Computed values

* amorphous mixed oxide of indium, gallium and zinc in the atomic proportions 4:1:1, O atom (bonded to 3 In and 1 Ga; 2.57 Å from the defect) at interstitial H (charge -1; as H on metal; nearest metals In at 1.9 Å, In at 2.0 Å, In at 2.7 Å, In at 2.9 Å and In at 3.5 Å): LAK on r2SCAN geometries (remark: such values missed their lab check; a learned potential made the glass; usually not the lowest form at this charge) NQCC C_Q for ¹⁷O -2.49 MHz
* amorphous In-Ga-Zn oxide (In:Ga:Zn = 2:3:1), O atom (bonded to 2 Ga at 1.83 to 1.89 Å), defect-free, quenched sample 7: HSE06 on r2SCAN geometries (remark: such values missed their lab check; a learned potential made the glass) NQCC C_Q for ¹⁷O -4.75 MHz
* amorphous gallium-zinc oxide (1:1 Ga:Zn), O atom (bonded to 1 Ga and 2 Zn; 2.74 Å from the defect) at an O vacancy holding one H (charge -1; as H on metal; the missing O was bonded to 2 Ga and 2 Zn; nearest metals Ga at 1.7 Å, Zn at 2.1 Å, Ga at 2.3 Å, Zn at 2.4 Å and Zn at 2.8 Å): LAK on r2SCAN geometries (remark: such values missed their lab check; a learned potential made the glass; it may ionize in a larger cell; metals trap two of the electrons) NQCC C_Q for ¹⁷O 4.26 MHz
* amorphous indium-zinc oxide (1:5 In:Zn), O atom (bonded to 1 In and 2 Zn; 2.76 Å from the defect) at interstitial H (charge +1; as a hydroxyl; nearest metals Zn at 2.4 Å, Zn at 2.4 Å, Zn at 2.6 Å, Zn at 2.6 Å and In at 2.7 Å): HSE06 on r2SCAN geometries (remark: such values missed their lab check; a learned potential made the glass) NQCC C_Q for ¹⁷O 3.14 MHz
* amorphous In-Ga-Zn oxide (In:Ga:Zn = 3:1:1), O atom (bonded to 3 In and 1 Zn at 1.96 to 2.30 Å), defect-free, quenched sample 8: HSE06 on r2SCAN geometries (remark: such values missed their lab check; a learned potential made the glass) NQCC C_Q for ¹⁷O 1.81 MHz
* amorphous In-Zn oxide (In:Zn = 2:1), O atom (bonded to 4 Zn; 2.41 Å from the defect) at interstitial H (charge -1; as a hydroxyl; nearest metals Zn at 2.5 Å, In at 2.5 Å, Zn at 2.5 Å, In at 2.9 Å and Zn at 3.1 Å): LAK on r2SCAN geometries (remark: such values missed their lab check; a learned potential made the glass; it may ionize in a larger cell; metals trap two of the electrons, and in HSE06 such forms are almost never as stable as charge +1) NQCC C_Q for ¹⁷O 2.43 MHz
* amorphous gallium-zinc oxide (5:1 Ga:Zn), O atom (bonded to 2 Ga and 2 Zn; 2.59 Å from the defect) at an O vacancy holding two H (charge +2; as one H on metal and a hydroxyl; the missing O was bonded to 2 Ga and 1 Zn; nearest metals Ga at 1.8 Å, Ga at 2.1 Å, Zn at 2.5 Å, Ga at 2.9 Å and Ga at 3.1 Å): r²SCAN (remark: such values missed their lab check; a learned potential made the glass) NQCC C_Q for ¹⁷O 3.45 MHz, ηQ 0.70
* amorphous mixed oxide of indium, gallium and zinc in the atomic proportions 1:4:1, O atom (bonded to 3 Ga at 1.86 to 1.96 Å), undefected host, quenched structure no. 3: r²SCAN (remark: such values missed their lab check; a learned potential made the glass) NQCC C_Q for ¹⁷O 4.48 MHz, ηQ 0.59
* amorphous mixed oxide of indium, gallium and zinc in the atomic proportions 2:1:2, O atom (bonded to 2 In, 1 Ga and 1 Zn at 1.94 to 2.18 Å), undefected host, quenched structure no. 6: HSE06 on r2SCAN geometries (remark: such values missed their lab check; a learned potential made the glass) NQCC C_Q for ¹⁷O -2.08 MHz
* amorphous gallium-zinc oxide (2:1 Ga:Zn), O atom (bonded to 2 Ga and 1 Zn; 3.47 Å from the defect) at an O vacancy (charge +2; the missing O was bonded to 2 Ga and 1 Zn; nearest metals Zn at 2.6 Å, Zn at 3.0 Å, Ga at 3.1 Å, Ga at 3.2 Å and Ga at 3.6 Å): LAK on r2SCAN geometries (remark: such values missed their lab check; a learned potential made the glass) NQCC C_Q for ¹⁷O 5.01 MHz
* amorphous mixed oxide of indium, gallium and zinc in the atomic proportions 10:1:1, O atom (bonded to 3 In and 1 Zn; 3.52 Å from the defect) at an O vacancy with one H 2.6 Å away (charge -1; as H on metal; the missing O was bonded to 3 In; the metals nearest to the vacant site are In at 1.9 Å, In at 2.2 Å, In at 2.3 Å, In at 2.9 Å and Zn at 3.2 Å): HSE06 on r2SCAN geometries (remark: such values missed their lab check; a learned potential made the glass; it may ionize in a larger cell; metals trap two of the electrons, and in HSE06 such forms are almost never as stable as charge +1) NQCC C_Q for ¹⁷O -2.62 MHz
* amorphous indium-gallium oxide (3:1 In:Ga), O atom (bonded to 3 In and 1 Ga at 1.89 to 2.25 Å), undefected host, quenched structure no. 5: r²SCAN (remark: such values missed their lab check; a learned potential made the glass) NQCC C_Q for ¹⁷O 1.15 MHz, ηQ 0.11
* amorphous gallium-zinc oxide (1:5 Ga:Zn), O atom (bonded to 4 Zn; to 5 Zn without the defect; 3.06 Å from the defect) at interstitial H (charge -1; as a hydroxyl; nearest metals Zn at 2.5 Å, Zn at 2.6 Å, Zn at 2.7 Å, Zn at 2.8 Å and Zn at 2.9 Å): r²SCAN (remark: such values missed their lab check; a learned potential made the glass; metals trap two of the electrons, and in HSE06 such forms are almost never as stable as charge +1; includes a lasting rearrangement of the glass) NQCC C_Q for ¹⁷O -2.20 MHz, ηQ 0.37
* amorphous indium-zinc oxide (1:2 In:Zn), O atom (bonded to 2 In and 2 Zn at 1.99 to 2.34 Å), undefected host, quenched structure no. 7: r²SCAN (remark: such values missed their lab check; a learned potential made the glass) NQCC C_Q for ¹⁷O 3.60 MHz, ηQ 0.16
* amorphous indium-gallium oxide (1:2 In:Ga), O atom (bonded to 2 In and 1 Ga; 3.36 Å from the defect) at interstitial H (charge +1; as a hydroxyl; nearest metals Ga at 2.6 Å, Ga at 2.6 Å, Ga at 2.7 Å, Ga at 3.1 Å and In at 3.3 Å): r²SCAN (remark: such values missed their lab check; a learned potential made the glass; includes a lasting rearrangement of the glass) NQCC C_Q for ¹⁷O 5.50 MHz, ηQ 0.42
* Ga2O3 (amorphous), O atom (bonded to 3 Ga; 2.66 Å from the defect) at interstitial H (charge -1; as a hydroxyl; nearest metals Ga at 2.4 Å, Ga at 2.5 Å, Ga at 2.6 Å, Ga at 2.6 Å and Ga at 2.9 Å): HSE06 on r2SCAN geometries (remark: such values missed their lab check; a learned potential made the glass; metals trap two of the electrons; includes a lasting rearrangement of the glass) NQCC C_Q for ¹⁷O 6.27 MHz
* amorphous mixed oxide of indium, gallium and zinc in the atomic proportions 1:3:2, O atom (bonded to 3 Ga; 2.63 Å from the defect) at an O vacancy holding one H (charge -1; as H on metal; the missing O was bonded to 2 Ga and 1 Zn; nearest metals Ga at 1.6 Å, Zn at 1.7 Å, Ga at 1.9 Å, Ga at 2.9 Å and Zn at 3.4 Å): HSE06 on r2SCAN geometries (remark: such values missed their lab check; a learned potential made the glass; it may ionize in a larger cell; metals trap two of the electrons, and in HSE06 such forms are almost never as stable as charge +1) NQCC C_Q for ¹⁷O 5.41 MHz
* amorphous mixed oxide of indium, gallium and zinc in the atomic proportions 3:2:1, O atom (bonded to 2 Ga and 1 Zn; 2.97 Å from the defect) at interstitial H (charge -1; as H on metal; nearest metals Zn at 1.8 Å, In at 1.9 Å, Ga at 2.6 Å, Ga at 3.0 Å and In at 3.0 Å): LAK on r2SCAN geometries (remark: such values missed their lab check; a learned potential made the glass; usually not the lowest form at this charge) NQCC C_Q for ¹⁷O 5.32 MHz
* amorphous Ga-Zn oxide (Ga:Zn = 1:2), O atom (bonded to 1 Ga and 2 Zn at 1.82 to 1.96 Å), defect-free, quenched sample 4: HSE06 on r2SCAN geometries (remark: such values missed their lab check; a learned potential made the glass) NQCC C_Q for ¹⁷O 4.99 MHz
* amorphous In-Zn oxide (In:Zn = 1:1), O atom (bonded to 3 In and 1 Zn at 1.99 to 2.34 Å), defect-free, quenched sample 5: HSE06 on r2SCAN geometries (remark: such values missed their lab check; a learned potential made the glass) NQCC C_Q for ¹⁷O -2.59 MHz
* amorphous indium-gallium oxide (1:5 In:Ga), O atom (bonded to 3 Ga at 1.85 to 1.93 Å) (the higher in coupling of 2 such), undefected host, quenched structure no. 3: HSE06 on r2SCAN geometries (remark: such values missed their lab check; a learned potential made the glass) NQCC C_Q for ¹⁷O 6.90 MHz
* amorphous mixed oxide of indium, gallium and zinc in the atomic proportions 5:1:6, O atom (bonded to 2 In and 2 Ga; 3.95 Å from the defect) at an O vacancy (charge 0; the missing O was bonded to 2 In and 2 Zn; nearest metals In at 1.7 Å, Zn at 1.7 Å, In at 2.4 Å, Zn at 2.7 Å and Zn at 3.1 Å): HSE06 on r2SCAN geometries (remark: such values missed their lab check; a learned potential made the glass) NQCC C_Q for ¹⁷O 3.33 MHz
* amorphous mixed oxide of indium, gallium and zinc in the atomic proportions 2:1:3, O atom (bonded to 2 In and 2 Zn; to 2 In and 1 Zn without the defect; 2.78 Å from the defect) at interstitial H (charge -1; as a hydroxyl; nearest metals Zn at 2.2 Å, In at 2.4 Å, In at 2.6 Å, Zn at 2.7 Å and Zn at 2.8 Å): LAK on r2SCAN geometries (remark: such values missed their lab check; a learned potential made the glass; it may ionize in a larger cell; metals trap two of the electrons, and in HSE06 such forms are almost never as stable as charge +1) NQCC C_Q for ¹⁷O 2.92 MHz
* amorphous mixed oxide of indium, gallium and zinc in the atomic proportions 1:3:6, O atom (bonded to 1 Ga and 3 Zn at 1.88 to 2.04 Å), undefected host, quenched structure no. 7: HSE06 on r2SCAN geometries (remark: such values missed their lab check; a learned potential made the glass) NQCC C_Q for ¹⁷O 2.57 MHz